Calculated properties

m-HfO<sub>2</sub>(001)/a-SiO<sub>2</sub> heterostructure, O atom (bonded to 4 Hf at 2.08 to 2.42 Å; 2.1 Å from the defect's centre; 5.3 Å into the monoclinic HfO2 from the interface) at an O vacancy (charge +2; 5.9 Å into the monoclinic HfO2 from the interface) in a stack; PBEsol ΔSCF on HSE06 geometries (remark: atoms' shifts narrowly missed their lab check; one small model of the interface); O 1s XPS chemical shift from the mean line inside the monoclinic HfO<sub>2</sub> layer of the defect-free stack 1.10 eV; initial-state O 1s binding-energy shift with respect to the mean peak position inside the monoclinic HfO<sub>2</sub> without the defect 1.16 eV; O 1s ΔBE, final-state part (ref. mean line inside defect-free m-HfO<sub>2</sub>) -0.06 eV
orthorhombic Pca2_1 Hf<sub>0.5</sub>Zr<sub>0.5</sub>O<sub>2</sub> with La and Ti on 12.5% and 6.25% of the cation sites and compensating V_O on 3.12% of the O sites, fully relaxed, one Hf<sub>13</sub>Zr<sub>13</sub>La<sub>4</sub>Ti<sub>2</sub>O<sub>62</sub> special quasirandom structure (SQS), single-domain, x_1 along the long axis and x_3 along P, with P referenced to fluorite; r2SCAN+rVV10 (remark: not checked against measurements; functionals disagree widely); piezoelectric tensor component e<sub>33</sub> -0.05 C/m2
amorphous Ga-Zn-O with Ga:Zn = 1:1, O atom (bonded to 2 Ga and 1 Zn; 3.21 Å from the defect) at an O vacancy (charge +2; the missing O was bonded to 2 Ga and 1 Zn; nearest metals Ga at 1.8 Å, Zn at 2.5 Å, Ga at 2.6 Å, Ga at 2.7 Å and Ga at 3.4 Å); LAK on r2SCAN geometries (remark: such values missed their lab check; a learned potential made the glass; includes a lasting rearrangement of the glass); ¹⁷O quadrupole coupling C_Q (eQV_zz/h) 4.41 MHz
rutile GeO2 in P42/mnm, Si on Ge's site, neutral; PBEsol (partly with r2SCAN force constants) + T-matrix (remark: not checked against measurements); first (lowest) phonon-scattering resonance frequency, from phase shifts, whether sharp or broad 5.9 THz
F on O's site in amorphous In-Ga-Zn oxide (In:Ga:Zn = 2:1:1), mean over sites; HSE06 (relaxed in HSE06) + transition-state theory with r2SCAN prefactors (remark: a learned potential made the glass; not checked against measurements; a lower hop is often missed; one hop doesn't show how mobile it is); log10(rate/s⁻¹) of the lowest-barrier F hop to a new site, q = +1, T = 100 °C -11.6; log10(rate/s⁻¹) of the lowest-barrier F hop to a new site, q = +1, T = 250 °C -4.4; log10(rate/s⁻¹) of the lowest-barrier F hop to a new site, q = +1, T = 400 °C -0.4
Ge, point defect Cr<sub>i</sub>, at the measured lattice, charge +1, spin 5/2, about Td symmetry, nucleus: Cr with 10 Ge at 2.57 to 2.86 Å, part of the defect and with the most spin; r2SCAN on HSE06 geometries; local spin population from Voronoi analysis 4.085 electrons
SiF2I2* dissociation to SiFI2* + F* over Si-terminated HfSi(210) (lattice constants b < c < a); rev-vdW-DF2 (remark: this method missed its lab check; it probably has a faster way to split); saddle-point energy with respect to the gaseous reactant -1.19 eV
monoclinic ZrO2 in P21/c, Ag on Zr's site, charge +2, spin 1/2, about C1 symmetry, nucleus: Zr with 7 O at 2.03 to 2.28 Å, 2.17 Å from the atom with the most spin; DFT-HSE06 (remark: a lower, rearranged state exists; the isotropic part is numerically unsure by about 3 MHz; the isotropic part lacks core polarization); ⁹¹Zr isotropic hyperfine coupling constant 11.9 MHz
amorphous indium gallium zinc oxide with an atomic ratio of In:Ga:Zn = 3:1:1, In atom (with a share of the trapped electrons; neighbours O at 2.12, 2.17 and 2.33 Å; nearest metal Zn at 2.62 Å; 2.9 Å from the defect) at interstitial H (charge -1; as a hydroxyl; nearest metals Zn at 2.5 Å, Ga at 2.7 Å, In at 2.7 Å, Zn at 2.7 Å and In at 2.9 Å); DFT-r2SCAN (remark: not checked against measurements; a learned potential made the glass; it may ionize in a larger cell; metals trap two of the electrons, and in HSE06 such forms are almost never as stable as charge +1; without the cell's charged background, about 0.2 eV higher per unit of positive charge; with the core hole its sign may differ); initial-state In 1s core-level binding energy shift relative to the In average in the defect-free film 0.24 eV; initial-state chemical shift of the In 1s XPS binding energy from the same atom's defect-free value 0.37 eV
TiN(100) (clean surface), Mo atom (bonded to O and 4 Cl, and to N of the surface) of intact adsorbed MoOCl4, adsorbate coverage of 0.86 per nm²; PBEsol ΔSCF on r2SCAN+rVV10 geometries (remark: not checked against measurements; partly dissociated, with a bond stretched by over 18%; may be in another magnetic state; less sure for a transition metal in a compound); work-function-corrected Mo 3d5/2 binding-energy shift (φ of the adsorbate-free surface added) relative to Mo coordinated by O and 4 Cl in the free MoOCl<sub>4</sub> molecule -8.01 eV
amorphous Ga-Zn oxide (Ga:Zn = 1:2), Zn atom (bonded to 4 O; 3.24 Å from the defect) at an O vacancy with one H 4.0 Å away (charge -1; as H on metal; the missing O was bonded to 1 Ga and 2 Zn; the metals nearest to the vacant site are Zn at 1.4 Å, Zn at 1.7 Å, Ga at 2.1 Å, Ga at 3.1 Å and Zn at 3.2 Å); DFT-r2SCAN (remark: not checked against measurements; a learned potential made the glass; metals trap two of the electrons, and in HSE06 such forms are almost never as stable as charge +1; without the cell's charged background, about 0.2 eV higher per unit of positive charge; with the core hole its sign may differ); initial-state Zn 1s core-level binding energy shift relative to the Zn average in the defect-free film 0.24 eV; initial-state chemical shift of the Zn 1s XPS binding energy from the same atom's defect-free value -0.05 eV
tungsten cluster (n = 4) on a bare monoclinic-phase WO<sub>3</sub>(001) substrate; r2SCAN+rVV10 (remark: this method missed its lab check; reactions weren't searched for, so a lower one may exist); relative energy of the surface-bond-cleaving geometry versus the lowest-lying intact geometry -0.63 eV
bilayer of WSiGeN4 (N-Si-N-W-N-Ge-N from the bottom) on WSi2N4 midway between AbBcBbA BcCaCcB and AbBcBbA CaAbAaC stacking, site letters run upward, cations lowercase and anions uppercase, layers constrained to equal in-plane lattice constants; HSE06-D3(BJ) on r2SCAN+rVV10 geometries (remark: not checked against measurements); change in electrostatic potential from the bottom vacuum to the top vacuum -558.5 mV
h-BN, (V<sub>N</sub> + B<sub>N</sub>) complex, at the measured lattice, charge +1, atom: N with 3 B at 1.37 to 1.49 Å, 2.5 Å from the defect; r2SCAN ΔSCF (remark: such values missed their lab check); ΔE<sub>B</sub>(N 1s) relative to the perfect crystal 1.66 eV; N 1s BE shift due to initial-state effects, relative to the perfect lattice 1.77 eV; core-hole screening component of the nitrogen 1s XPS chemical shift vs. the defect-free crystal -0.11 eV
V_N + S near the Al<sub>2</sub>O<sub>3</sub>/GaN(0001) interface, d = 1.5 Å into GaN, interface 1: Ga-polar GaN(0001)/Al<sub>2</sub>O<sub>3</sub>; DFT-r2SCAN (remark: one site in one model; shallow levels aren't counted); stable charge state across the GaN band gap 1 e
Os in P6<sub>3</sub>/mmc, fully relaxed (0001)[2-1-10] shear deformation; RPBE (remark: not checked against measurements; in r2SCAN an instability sets in before the peak); shear strain (engineering) at peak stress 15.4 %
amorphous Si<sub>3</sub>N<sub>4</sub> surface with 4.3 F/nm² and 4.3 NH/nm², etch step H(g) → H (on the site's neighbour N), with the surface's Si-N parted (the first reaction of H• near the Si-N back bond of (*N)2SiF2; once the site has reacted with 1 HF), near the site: one N that starts bonded to Si at 1.72, Si at 1.74 and Si at 1.77 Å, 1.16 nm² cell; RPBE//r2SCAN+rVV10 (remark: r2SCAN+rVV10 missed its lab check on barriers; another bond may react more easily; its edge-sharing tetrahedra may be unusually reactive; one patch of a glass that a learned potential made; one site of one small amorphous model; semilocal DFT tends to lower or remove radicals' barriers; the surface is metastable, as it has a lower form); energy barrier from the adsorbed reactants to the transition state 0.41 eV; saddle-point energy relative to the separated-reactant asymptote 0.50 eV; energy barrier for the reverse reaction 0.75 eV; effective activation energy E<sub>a</sub>,eff (greatest rise from any state to any later state) 0.50 eV
C54 TiSi<sub>2</sub> with Sn substituted on Ti sites at the (131) twin boundary, A = 0.73 nm² per solute, unit cell set with c > b > a; DFT-PBEsol (remark: not checked against measurements); segregation energy at the most stable site, relative to a substitutional site in bulk TiSi<sub>2</sub> (negative = favorable segregation) -0.50 eV
LiF in Fm-3m, tensile axis ∥ [100], all other σ<sub>ij</sub> = 0; DFT-r2SCAN; transverse strain along [010] at 1% tensile strain -0.2 %; transverse strain along [010] at 2.5% tensile strain -0.6 %; transverse strain along [010] at 5% tensile strain -1.2 %; transverse strain along [010] at 7.5% tensile strain -1.6 %
sapphire (Al<sub>2</sub>O<sub>3</sub>), (O<sub>i</sub> + Hf<sub>Al</sub>) complex, charge -1, C1 symmetry, local vibrational mode: the 3rd highest of 3; DFT-r2SCAN (remark: its lab check passed, but had no case like this; less sure, as it changed much in a smaller cell; may lie within the host's longitudinal optical band); harmonic vibrational frequency 897 cm⁻¹; ¹⁸O-labelled mode wavenumber in the harmonic approximation (label replacing the ¹⁶O of the defect) 889 cm⁻¹
hydrogen-terminated silicon (100)-(2×1) with one hydrogen atom at each end of every dimer, band of the bend of CH bonded to two C (mixed with the C-C stretch of CH bonded to two C; the 2nd highest in wavenumber of 7 such; one mode per cell) at the reacting site after the step Si-H* + CoCp2 → Si-C5H5* + CoH(C5H5), in-plane cell area of 1.2 nm²; r2SCAN+rVV10 (remark: not checked against measurements; the product may have lower forms); IR intensity per cell with the field normal to the surface 0.0 km/mol
WH(CH<sub>3</sub>)<sub>5</sub> + H<sub>2</sub> → WH<sub>2</sub>(CH<sub>3</sub>)<sub>4</sub> + CH<sub>4</sub> (gas-phase protonolysis); r2SCAN-D4//ωB97X-D3(BJ) (remark: the same calculation in ωB97M-V missed its lab check on transition metals' reaction enthalpies); reaction enthalpy ΔH<sub>r</sub> (298 K) -63.4 kJ mol⁻¹
initially bare Mo(100), after adsorbing 15.2 H per nm², 0.79 nm² cell; r2SCAN+rVV10 (remark: from a provisional projection; r2SCAN+rVV10's magnetism here may be an artefact); ICOHP_avg,before of retained Mo–Mo back bonds for surface Mo that ends up bonded to 3 added H -2.18 eV; avg. ICOHP (Mo–Mo back bonds, intact), after modification, surface Mo bound to 3 added H -1.76 eV
interstitial N at the coincidence interface of tetragonal MoSi2(110) with TiN(001), solute coverage 1 atom per 1.06 nm², 6:12 coincidence cell, 1.7° rotation, TiN strained 2.7% and -3.8%; DFT-PBEsol (remark: the same calculation in r2SCAN missed its lab check; an idealized interface, with no sites tried inside the TiN); free-surface minus interface segregation energy per solute atom (Rice-Wang, negative = embrittling), with the solute on the MoSi<sub>2</sub> fracture surface -0.67 eV